Computed values

When Rb2AuH5 in I4mm (+3.6% biaxial strain in the (001) plane) is calculated with r2SCAN, the strain energy per atom is 3.348 meV atom⁻¹ and the avg. in-plane stress (+ = tension) is 0.733 GPa.

When the gold niobium telluride Au3NbTe4 in No. 215 is calculated with PET-MAD-S 1.6 (machine-learned potential), the E_form is -0.31 eV/atom.

When Ge5SSe3Te in No. 160 (at 6 GPa) is calculated with r2SCAN, the (V − V_0)/V_0 is -12.31 %.

We ran HISS on Hf3Sn intermetallic in No. 221 and found that its average Fermi velocity is 3.950 10⁵ m/s.

We ran rVV10 on Ti2Ni2Cu2InAl in P-4m2 and found that its average volume per atom is 14.2 Å³ per atom.

When the lithium yttrium platinum silicide LiYPtSi in No. 216 is calculated with MACE-MPA-0 (machine-learned potential) (remark: without LO-TO splitting), the highest Γ-point phonon frequency is 399 cm^-1.

We ran r2SCAN on Al2AsSb in No. 160 (+3% uniaxial strain along [0001]) and found that its average volume per atom is 26.6 Å³ per atom.

We ran r2SCAN on MgCsSbBr6 in No. 149 and found that its wavenumber of the lowest-lying optical phonon at the Brillouin zone centre (negative if imaginary) is 27.86 cm^-1, its mean electronic dielectric constant ε_∞ is 3.191, its polarization-averaged long-wavelength refractive index is 1.786 and its birefringence (n_e − n_o) is -0.193.